La2Ni4GeP3 (P4mm) by DFT-r2SCAN => average DOS within approximately ±0.4 eV of the Fermi level 0.506 states/eV per atom
Hf2InN (P6_3/mmc), Zr_Hf center, 1 in 16 by DFT-PBEsol => average DOS within approximately ±0.4 eV of the Fermi level 0.346 states/eV per atom
HfZrAuAg (P4mm), neutral Zr_Hf center, 32-atom cell by OFR2 => average DOS within approximately ±0.4 eV of the Fermi level 0.523 states/eV per atom
YIr2 (P6_3/mmc) by HSE12 => average DOS within approximately ±0.4 eV of the Fermi level 0.341 states/eV per atom
TaW3S7Te (P1), neutral V_S center (site 5 of 7), 24-atom cell by rVV10 (remark: doubtful: it relaxed to a cell whose proportions differ from the given one's by over 8%) => average DOS within approximately ±0.4 eV of the Fermi level 0.321 states/eV per atom
PbO2 (lead dioxide) (Pnma), Hf_Pb center, 1 in 8 by DFT-HSE06 (remark: doubtful: the average over energy may be far from the value at the Fermi level itself, and can even change the other way) => average DOS within approximately ±0.4 eV of the Fermi level 0.026 states/eV per atom
orthorhombic SrCuO2 by DFT-r2SCAN => average DOS within approximately ±0.4 eV of the Fermi level 0.166 states/eV per atom
Y8ZnP3Te4 (R-3m), As_P center, 1 in 6 by DFT-r2SCAN => average DOS within approximately ±0.4 eV of the Fermi level 0.400 states/eV per atom
BaCuZn2 (R-3m), neutral C_i center, 32-atom cell by DFT-r2SCAN => average DOS within approximately ±0.4 eV of the Fermi level 0.526 states/eV per atom
TiCu2Al (Fm-3m), Zn_Ti center, 1 in 8 by r²SCAN+SOC => average DOS within approximately ±0.4 eV of the Fermi level 0.385 states/eV per atom
Sc3Ir2Co (P-3m1) by DFT-PBEsol => average DOS within approximately ±0.4 eV of the Fermi level 0.360 states/eV per atom, max. atomic spin moment m_s 0.465 μB
HfTi3P2 (I4mm), neutral V_P center (next to 1 Hf and 8 Ti), 30-atom cell by DFT-r2SCAN => average DOS within approximately ±0.4 eV of the Fermi level 0.653 states/eV per atom
SrAgAl6 (P4/mmm) by DFT-r2SCAN => average DOS within approximately ±0.4 eV of the Fermi level 0.248 states/eV per atom
Hf3ZrMn2 (P4/mmm), neutral Hf_i center, 24-atom cell by DFT-HSE06 => average DOS within approximately ±0.4 eV of the Fermi level 0.554 states/eV per atom
NbRuIr2 (P4/mmm), neutral V_Ir center, 32-atom cell by DFT-HSE06 => average DOS within approximately ±0.4 eV of the Fermi level 0.536 states/eV per atom
Au4In (C2/m) by mBEEF => average DOS within approximately ±0.4 eV of the Fermi level 0.285 states/eV per atom
Sb2AsS2 (C2/m), Cr substituting for Sb (3-fold site), 1 in 12 by rVV10 (remark: doubtful: the average over energy may be far from the value at the Fermi level itself, and can even change the other way) => average DOS within approximately ±0.4 eV of the Fermi level 0.082 states/eV per atom, spin polarization P close to the Fermi level 24.07 %
Sc3ZnGa2 (P4/mmm), Si_Ga center, 1 in 8 by DFT-HSE06 => average DOS within approximately ±0.4 eV of the Fermi level 0.396 states/eV per atom
L12 Pt3In (Pm-3m) by HSEsol => average DOS within approximately ±0.4 eV of the Fermi level 0.552 states/eV per atom
Au8InSn2 (C2/m) by DFT-r2SCAN => average DOS within approximately ±0.4 eV of the Fermi level 0.317 states/eV per atom
Hf2AlSi2 (Immm), neutral V_Al center, 30-atom cell by optB88-vdW => average DOS within approximately ±0.4 eV of the Fermi level 0.347 states/eV per atom
Sr4Cu4SbAs3 (I4mm) by DFT-r2SCAN => average DOS within approximately ±0.4 eV of the Fermi level 0.082 states/eV per atom, ΔH_mix relative to SrCuAs (P4/nmm) and SrCuSb (P4/nmm) 9.506 meV per atom
MnFeNi2 (P4/mmm), Al_Ni center, 1 in 16 by DFT-r2SCAN => average DOS within approximately ±0.4 eV of the Fermi level 0.645 states/eV per atom, net μ_spin per cell 0.000 μB, max. atomic spin moment m_s 3.413 μB
Ga2Al2N3P (R3m), neutral N_P center, 32-atom cell by DFT-r2SCAN => average DOS within approximately ±0.4 eV of the Fermi level 0.034 states/eV per atom